Within scalar-relativistic r2SCAN, an isolated pair of neutral Ga and W atoms (lowest electronic state found, the interaction energy over the bare nuclei's repulsion) (remark: not checked against measurements) is found to have a V(r)/[Z₁Z₂e²/(4πε₀r)] at a separation of 0.35 Å of 0.0847, a V(r)/[Z₁Z₂e²/(4πε₀r)] at a separation of 0.4 Å of 0.0654, a V(r)/[Z₁Z₂e²/(4πε₀r)] at a separation of 0.45 Å of 0.0516, a V(r)/[Z₁Z₂e²/(4πε₀r)] at a separation of 0.5 Å of 0.0412, a V(r)/[Z₁Z₂e²/(4πε₀r)] at a separation of 0.6 Å of 0.0262 and a V(r)/[Z₁Z₂e²/(4πε₀r)] at a separation of 0.7 Å of 0.0167.